| Crystal | Space group | Case | Functional | Remark | Result |
|---|---|---|---|---|---|
| A15 V3Pd | - | Nb atom occupying a Pd lattice site, 1 out of 8 | DFT-HSE06 | - | DOS near EF (about ±0.4 eV) 0.726 states/eV per atom |
| niobium tungsten telluride (NbWTe4) | P-3m1 | - | r²SCAN+rVV10 | doubtful: a reported test of magnetic order or of stability may not show what is said of it | DOS near EF (about ±0.4 eV) 0.448 states/eV per atom |
| hafnium niobium carbide (Hf4NbC4) | I4/m | - | DFT-HSE06 | - | DOS near EF (about ±0.4 eV) 0.325 states/eV per atom |
| Sc4GeTe3 | Cmmm | I atom occupying a Te lattice site (site 2 of 2), 1 out of 12 | DFT-HSE06 | - | DOS near EF (about ±0.4 eV) 0.400 states/eV per atom |
| Hf-Nb-Sn compound Hf6NbSn2 | P31m | neutral Nb on the Hf site (11-fold site), calculated in a cell of 27 atoms | MVS | - | DOS near EF (about ±0.4 eV) 0.590 states/eV per atom |
| gamma-VH2 | Fm-3m | - | DFT-HSE06 | - | DOS near EF (about ±0.4 eV) 0.390 states/eV per atom |
| alpha-TiAu | - | Na atom occupying a Ti lattice site, 1 out of 16 | DFT-HSE06 | - | DOS near EF (about ±0.4 eV) 0.478 states/eV per atom |
| lanthanum cobalt boride (La2Co5B4) | Fmmm | Rh atom occupying a Co lattice site (site 2 of 3), 1 out of 15 | DFT-PBEsol | - | DOS near EF (about ±0.4 eV) 0.469 states/eV per atom |
| Hf3TiNb2CoSb2 | Amm2 | - | DFT-PBEsol | - | DOS near EF (about ±0.4 eV) 0.682 states/eV per atom; shear modulus (VRH average) 73.34 GPa; Young's modulus (Voigt–Reuss–Hill average) 189.2 GPa; highest zone-center phonon frequency of the computed cell 237.4 cm⁻¹; enthalpy of mixing ΔH_mix from the P-62m end members Hf3Ti3CoSb2 and Hf3Nb3CoSb2 -4.700 meV per atom; Poisson's ratio (Voigt–Reuss–Hill average) 0.290 |
| Ni-Cu-Al compound NiCu2Al | I-4m2 | neutral Al on the Ni site, calculated in a cell of 32 atoms | DFT-HSE06 | - | DOS near EF (about ±0.4 eV) 0.287 states/eV per atom |
| PuNTe | P4/nmm | - | r²SCAN+D3(BJ) | - | DOS near EF (about ±0.4 eV) 0.743 states/eV per atom; spin polarization ratio near the Fermi energy 46.03 %; maximum spin magnetic moment on a single atom 3.541 Bohr magnetons |
| In-Al compound In7Al | Fm-3m | neutral In vacancy defect (next to 12 In), calculated in a cell of 32 atoms | WC | doubtful | DOS near EF (about ±0.4 eV) 0.559 states/eV per atom |